Computed values

r2SCAN meta-GGA gives a-SiAlCaON (26.8 at.% Si, 6.6 at.% Al, 5.4 at.% Ca, 45.9 at.% O and 15.3 at.% N) (remark: a learned potential made the glass) a total dielectric constant (electronic + ionic) of 6.82. r²SCAN with HSE06's shift gives a-Se-Ge-Te (35 at.% Ge and 15 at.% Te, balance Se) (remark: a learned potential made the glass; this method failed a lab check: Tauc gap, between like materials) a calculated Tauc optical gap of 0.997 eV.